Calculated properties

| Formula | Symmetry | Case | Functional | Remark | Result |
|---|---|---|---|---|---|
| hydroxylated (101) face of α-cristobalite SiO2 with 4.9 OH nm⁻² present as single silanols | - | band of the bend of OH bonded to Si (mixed with the Si-O stretch of OH bonded to Si; the higher in wavenumber of 2 such; one mode per cell) at the reacting site after the step O-HfCl3* + HCOOH → O-HfCl2(O2CH)* + HCl (earlier: HfCl4 binds at O-H and loses Cl as HCl), A_cell = 1.6 nm² | rev-vdW-DF2 | such values missed their lab check in r2SCAN+rVV10; the product may have lower forms | wave number (harmonic) 995 cm-1 |
| monoclinic zirconia | P21/c | (C(O)–Al(Zr)) defect complex, charge +1, at a 3-fold site of O, C1 symmetry, local vibrational mode: the only one, an asymmetric O-C-Al stretch | RPBE at r2SCAN's lattice | its lab check passed, but had no case like this | wave number within the harmonic approximation 969 cm-1 |
| amorphous InGaZnO4 with 6.9 OH per nm² | - | band of the umbrella of CH3 bonded to Si (3 modes per cell) at the reacting site after the step O-H* + SiMe3(NMe2) → O-SiMe3* + HNMe2, 1.2 nm² cell | PBEsol | such values missed their lab check in r2SCAN+rVV10; one small patch, and a learned potential made the glass; the product may have lower forms | intensity-weighted mean harmonic frequency 1199 cm-1 |
| A-type lanthanum oxide | - | N(O) defect, charge +4, at a 4-fold site of O, C1 but nearly Cs symmetry, local vibrational mode: the highest of 3 | HSE06 at r2SCAN's lattice | its lab check passed, but had no case like this | wave number within the harmonic approximation 1151 cm-1 |
| bare GaN(10-10) surface | - | band of the rock of CH3 bonded to N (the 3rd highest in wavenumber of 3 such; one mode per cell) at the reacting site after the step Hf(NMe2)4 → Hf(NMe2)3* + NMe2*, A_cell = 1.0 nm² | PBEsol | the product may have lower forms | wave number (harmonic) 1032 cm-1 |
| hydroxylated m-HfO2(-111) surface (OH coverage: 2.3 nm⁻² terminal, 2.3 nm⁻² bridging) | - | band of the O-H stretch of OH bonded to Hf (one mode per cell) at the reacting site before the step O-H* + TiCl4 → O-TiCl3* + HCl, A_cell = 1.3 nm² | rev-vdW-DF2 | such values missed their lab check in r2SCAN+rVV10 | wave number (harmonic) 3684 cm-1 |
| 4H-SiC | P63mc | Sc on Si's site next to interstitial O, 4H polytype, charge -1, Cs symmetry, local vibrational mode: the highest of 3, an asymmetric C-O-Si stretch | r2SCAN | - | wave number within the harmonic approximation 1221 cm-1; ω_harm (¹⁶O→¹⁸O at defect O) 1182 cm-1; harmonic frequency with ¹³C replacing one ¹²C atom 1.41 Å from the defect's O 1205 cm-1 |
| β-Si3N4(0001) with 6.0 NH2/nm² and 6.0 NH/nm² | - | band of the rock of NH2 bonded to Si (mixed with the bend of NH bonded to two Si; the lower in wavenumber of 2 such; one mode per cell) at the reacting site before the step N-MoF5* + N2H4 → N-MoF4(NHNH2)* + HF (earlier: MoF6 binds at N-H and loses F as HF; one surface proton had also moved), A_cell = 1.5 nm² | rev-vdW-DF2 | such values missed their lab check in r2SCAN+rVV10 | wave number (harmonic) 791 cm-1 |
| aluminum nitride | - | (Ca(Al)–B(Al)) defect complex, charge 0, Cs symmetry, local vibrational mode: the 2nd highest of 2 | r2SCAN | may lie within the host's longitudinal optical band | wave number within the harmonic approximation 930 cm-1; ω_harm (defect B: ¹¹B → ¹⁰B) 953 cm-1 |
| pristine Ru(0001) | - | band of the rock of CH3 bonded to N (the 2nd highest in wavenumber of 3 such; one mode per cell) at the reacting site before the step SiMe3* → SiMe2* + Me* (earlier: SiMe3(NMe2) dissociates at its bond to NMe2), A_cell = 1.0 nm² | PBEsol | such values missed their lab check in r2SCAN+rVV10 | wave number (harmonic) 1062 cm-1 |
| otherwise H-terminated Si(110) | - | gain peak (mostly the antisymmetric C-H stretch of CH3 bonded to Ga) in the infrared difference spectrum (after less before, reacting groups only, field normal to the surface, 20 cm-1 line width) of the step Ga(CH3)3(g) → Ga(CH3)2* + CH3* (at two bonded surface atoms (bare Si and bare Si)), A_cell = 1.3 nm² | r2SCAN+rVV10 | the product may have lower forms | wave number (harmonic) 3109 cm-1 |
| pristine Ir(111) | - | band of the Ir-C stretch of CH2 bonded to C and Ir (2 modes per cell) at the reacting site after the step ZnEt* → Zn* + Et* (earlier: ZnEt2 dissociates at its bond to Et), A_cell = 1.0 nm² | rev-vdW-DF2 | such values missed their lab check in r2SCAN+rVV10; the product may have lower forms | intensity-weighted mean harmonic frequency 463 cm-1 |
| pristine Mo(110) | - | band of the Si-H stretch of SiH bonded to four Mo (one mode per cell) at the reacting site after the step SiH3* → SiH2* + H* (earlier: SiH4 dissociates at its bond to H), A_cell = 1.1 nm² | r2SCAN+rVV10 | such values missed their lab check in r2SCAN+rVV10; the product may have lower forms | wave number (harmonic) 2182 cm-1; band position with Morse anharmonic correction 2102 cm-1; harmonic frequency with H replaced by D 1571 cm-1 |
| 2H-MoS2 | P63/mmc | Re on Mo's site next to interstitial H, 2H polytype, at the measured lattice, charge 0, Cs symmetry, local vibrational mode: the 3rd highest of 3, a bend or wag of H across its bond to S | PBEsol | - | wave number within the harmonic approximation 670 cm-1 |
| pristine W(110) | - | band of the symmetric N-C stretch of CH3 bonded to N (one mode per cell) at the reacting site after the step SiMe3(NMe2) → SiMe3* + NMe2*, A_cell = 1.1 nm² | rev-vdW-DF2 | such values missed their lab check in r2SCAN+rVV10; the product may have lower forms | wave number (harmonic) 891 cm-1 |
| Ge(100)-(2×1) surface made up of H–Ge–Ge–SH dimers with all SH groups on one side of the row | - | band of the Mo-O stretch of O bonded to Mo (the lower in wavenumber of 2 such; one mode per cell) at the reacting site after the step S-H* + MoO2Cl2 → S-MoO2Cl* + HCl, A_cell = 1.3 nm² | PBEsol | the product may have lower forms | wave number (harmonic) 907 cm-1 |
| ordered Hf0.5Zr0.5O2 | Pc | (Si(Hf)–N(O)) defect complex, polar orthorhombic phase, Hf and Zr in alternate (001) planes, charge +2, at a 4-fold site of O, C1 symmetry, local vibrational mode: the 2nd highest of 4 | r2SCAN | its lab check passed, but had no case like this | wave number within the harmonic approximation 919 cm-1; ω_harm (defect ²⁸Si → ³⁰Si) 907 cm-1; harmonic wavenumber after ¹⁶O → ¹⁸O isotopic substitution of one oxygen atom 1.64 Å from the defect's silicon 903 cm-1 |